{"compound": "MgB2", "system": "(10-11) film, about 11 Å thick, with Au for the outermost Mg", "method": "PBEsol", "mean nearest-neighbour (NN) spacing [Å]": 1.923, "separation of the outermost nuclei along the surface normal [Å]": 9.071, "substituent–host nearest-neighbor distance in the film [Å]": 2.337}
{"compound": "RbTlS", "space_group": "C2/m", "method": "PBEsol", "calculated minimum vertical band gap [eV]": 1.575}
{"compound": "RuI3", "space_group": "P6_3/mcm", "system": "neutral antisite I on the Ru sublattice, 24-atom cell, I-rich", "method": "r2SCAN+D3(BJ)", "remark": "doubtful: the reference from which the result counts may be unsound", "E_f [eV]": 0.20}
{"compound": "LiGaI4", "space_group": "I-4", "system": "neutral Ga monovacancy, 48-atom cell, from the pure elements", "method": "PBEsol", "E_f [eV]": 3.49}
{"compound": "SrRuPb2O6", "space_group": "P2_1/c", "method": "vdW-DF-cx", "remark": "doubtful: it includes the strain energy of another functional's geometry", "E_f [eV atom⁻¹]": -1.61}
{"compound": "PtPd2Al", "space_group": "Fmmm", "system": "Ni substituting for Al, 1 in 8", "method": "r2SCAN", "lattice parameter a [Å]": 7.550, "cell parameter along the b axis [Å]": 7.696, "unit-cell edge length c [Å]": 8.040, "mean dopant–neighbour distance over the 12 closest atoms [Å]": 2.759, "volume change per atom [%]": -0.240}
{"compound": "Cu4BiP10", "space_group": "R3m", "system": "neutral antisite Bi on the Cu sublattice (3-fold site), 30-atom cell, from the pure elements", "method": "PBEsol", "E_f [eV]": 1.70}
{"compound": "HfZrNb2Si2", "space_group": "I4mm", "system": "substitutional Al impurity at the Si site (next to 4 Hf, 4 Nb and 1 Zr), 1 in 10", "method": "HISS", "electronic density of states near the Fermi level (within about 0.4 eV) [states/eV per atom]": 0.418}